Ru9ScY2 (space group R-3m), in the unit cell of Y2ScFe9 by PBEsol -> magnetization M 0.02 μB/atom
ZnBAsO5 (space group P3121) by MACE-MPA-0 (machine-learned potential) (remark: without LO-TO splitting) -> highest Γ-point phonon frequency 1142 cm^-1